Calculated properties

Calculations on RhTiS3 (P-1) (no spin) with r2SCAN+rVV10 yield a calculated band gap of 0.00 eV.
With DFT-PBEsol, we obtain for a monoclinic intermetallic Fe3Ni2(112) slab (C2/m) a vacuum work function of 5.06 eV.
With DFT-r2SCAN, we obtain for orthorhombic V8Mn12C5 (vanadium manganese carbide) (Pmmm) a shear modulus μ of 77 GPa and a Young's modulus (Y) of 191 GPa.
With DFT-HSE06, we obtain for monoclinic Na2V3O7 (sodium vanadium oxide) (C2/m) a calculated band gap of 2.28 eV.
With diffusion Monte Carlo on cohesion (with LDA's fixed nodes), we obtain for WZ AlAs an E_coh (DMC) of 3.85 eV atom⁻¹. Experimentally, AlAs (F-43m) has a cohesive energy of 3.78 eV per atom (bulk 3D crystal).
Calculations on monoclinic SnNbO3 (tin niobium oxide) (P2/c) with r2SCAN+rVV10 yield a net magnetic moment μ of 0.00 μ_B/atom.
Calculations on orthorhombic TiV2O4 (titanium vanadium oxide) (Imma) with r2SCAN+U yield an E_f of -2.65 eV atom⁻¹.
With r2SCAN+rVV10, we obtain for orthorhombic Mo2CoAs3 (molybdenum cobalt arsenide) (Immm) a max. atomic moment of 0.75 μB, a spontaneous magnetization of 0.00 T, an abs((N_↑ − N_↓)/(N_↑ + N_↓)) at EF of 0.00 % and a magnetic energy difference ΔE = E_other − EFM (lowest-energy other order) of -13 meV per magnetic atom.
With r2SCAN+U, we obtain for monoclinic VSiO3 (C2/c) a B0 of 148 GPa.
Calculations on Bi3WO7 (P1) with r2SCAN+U (remark: with spin-orbit coupling) yield a formation energy ΔEcp relative to the most competing phases of 91 meV atom⁻¹.
With DFT-r2SCAN, we obtain for orthorhombic CaGaSb2 (calcium gallium antimonide) (Pmc2_1) a mass per unit volume of 4.94 g/cm3, a formation energy ΔEcp relative to the most competing phases of 95 meV atom⁻¹, an E_coh of 3.08 eV atom⁻¹ and a DOS at EF of 0.27 per eV per atom.
With r2SCAN+rVV10, we obtain for Cr4SeS5 (C2) a shear modulus μ of 57 GPa and a Young's modulus (Y) of 141 GPa.
Calculations on tetragonal PtSb2S4 (P4/ncc) with r2SCAN+rVV10 yield a mass per unit volume of 5.50 g/cm3, a formation energy ΔEcp relative to the most competing phases of 22 meV atom⁻¹ and an E_coh of 3.79 eV atom⁻¹.
With DFT-r2SCAN, we obtain for monoclinic Ca3TiOS4 (C2/m) a net magnetic moment μ of 0.00 μ_B/atom.
With DFT-r2SCAN, we obtain for tetragonal intermetallic FeCoPt2 (P4/mmm) an E_f of -0.29 eV atom⁻¹.
With DFT-r2SCAN, we obtain for orthorhombic Ti3Ta3Mn6Ge5Si (Amm2) an E_f of -0.49 eV atom⁻¹.